Simulation summary

* BaSr2NiS3O [C2/c]: DFT-PBEsol average O nearest-neighbor distance 2.411 angstrom, average S nearest-neighbor distance 2.114 angstrom
* monoclinic W2S5O [C2/m]: DFT (r2SCAN) average O nearest-neighbor distance 1.893 angstrom, average S nearest-neighbor distance 2.237 angstrom
* monoclinic Ca2S5O [C2]: DFT (r2SCAN) average O nearest-neighbor distance 1.733 angstrom, average S nearest-neighbor distance 1.934 angstrom
* monoclinic Ag4C2SO5 [Pm]: DFT (r2SCAN) average O nearest-neighbor distance 1.275 angstrom, average S nearest-neighbor distance 1.795 angstrom
* monoclinic LaAuSO2 [P2_1]: DFT (r2SCAN) average O nearest-neighbor distance 2.029 angstrom, average S nearest-neighbor distance 2.314 angstrom